With HSE12s, we obtain for MgScS2 [R-3m] a Debye temperature from elastic constants of 553.1 K.
With rev-vdW-DF2, we obtain for HfSe$_2$ [Pa$\bar{3}$] a Debye temperature from elastic constants of 240.9 K.
Calculations on Y3Ni4Ge4 [Immm] with r²SCAN yield a Debye temperature from elastic constants of 427.8 K.
With GGA-PBEsol, we obtain for LaTiO$_3$ [Imma] a Debye temperature from elastic constants of 413.3 K.